We ran r²SCAN with semicore states on a Zn atom (bonded to 4 O at 1.97 to 2.06 Å) in non-crystalline InGaZnO4 formed by cooling at 270 kelvin per picosecond (defect-free, quenched sample 4) (remark: such values missed their lab check; a learned potential made the glass) and found that its ⁶⁷Zn C_Q is 17.9 MHz.
We ran HSE06 on r²SCAN geometries on a Zn atom (bonded to 5 O; 3.23 Å from the defect) at interstitial H (charge -1; as H on metal; nearest metals Zn at 1.8 Å, In at 1.9 Å, Zn at 2.0 Å, Zn at 3.0 Å and In at 3.1 Å) in amorphous In-Zn-O with In:Zn = 1:1 (remark: such values missed their lab check; a learned potential made the glass; it may ionize in a larger cell; usually not the lowest form at this charge) and found that its ⁶⁷Zn C_Q is 11.2 MHz.
We ran HSE06 on r²SCAN geometries on a Zn atom (bonded to 4 O; 3.40 Å from the defect) (the higher in coupling of 2 such) at an O vacancy (charge 0; the missing O was bonded to 1 In and 3 Zn; nearest metals Zn at 1.6 Å, Zn at 1.8 Å, In at 1.9 Å, Zn at 3.1 Å and Zn at 3.2 Å) in amorphous In-Zn oxide (In:Zn = 1:3) (remark: such values missed their lab check; a learned potential made the glass; it may ionize in a larger cell; the sign means little, as η is near 1) and found that its ⁶⁷Zn C_Q is 17.2 MHz.
When a Zn atom (bonded to 4 O at 1.92 to 2.14 Å) in amorphous multicomponent oxide with In, Ga and Zn cations in a mole ratio of 2:1:3 (defect-free, quenched sample 1) is calculated with LAK on r²SCAN geometries (remark: such values missed their lab check; a learned potential made the glass), the ⁶⁷Zn C_Q is 24.4 MHz.
When a Zn atom (bonded to 4 O; 3.45 Å from the defect) at an O vacancy holding one H (charge -1; as H on metal; the missing O was bonded to 2 In, 1 Ga and 1 Zn; nearest metals In at 2.0 Å, Zn at 2.0 Å, Ga at 2.5 Å, In at 2.6 Å and Zn at 3.1 Å) in amorphous multicomponent oxide with In, Ga and Zn cations in a mole ratio of 1:3:6 is calculated with r2SCAN (remark: such values missed their lab check; a learned potential made the glass; the structure isn't a minimum in HSE06; metals trap two of the electrons, and in HSE06 such forms are almost never as stable as charge +1; includes a lasting rearrangement of the glass), the ⁶⁷Zn C_Q is 51.8 MHz and the electric field gradient asymmetry parameter is 0.15.
When a Zn atom (bonded to 3 O; to 4 O without the defect; 2.42 Å from the defect) at interstitial H (charge -1; as a hydroxyl; nearest metals Zn at 2.4 Å, Zn at 2.6 Å, Zn at 2.6 Å, Ga at 2.7 Å and In at 2.7 Å) in amorphous multicomponent oxide with In, Ga and Zn cations in a mole ratio of 1:1:4 is calculated with r2SCAN (remark: such values missed their lab check; a learned potential made the glass; the structure isn't a minimum in HSE06; it may ionize in a larger cell; metals trap two of the electrons, and in HSE06 such forms are almost never as stable as charge +1), the ⁶⁷Zn C_Q is 29.0 MHz and the electric field gradient asymmetry parameter is 0.83.
When a Zn atom (bonded to 4 O; 3.94 Å from the defect) at an O vacancy holding one H (charge -1; as H on metal; the missing O was bonded to 2 Ga and 1 Zn; nearest metals Ga at 1.7 Å, Zn at 1.8 Å, Ga at 2.5 Å, Zn at 3.1 Å and Zn at 3.3 Å) in amorphous Ga-Zn-O with Ga:Zn = 1:5 is calculated with r2SCAN (remark: such values missed their lab check; a learned potential made the glass; metals trap two of the electrons, and in HSE06 such forms are almost never as stable as charge +1), the ⁶⁷Zn C_Q is 20.2 MHz and the electric field gradient asymmetry parameter is 0.77.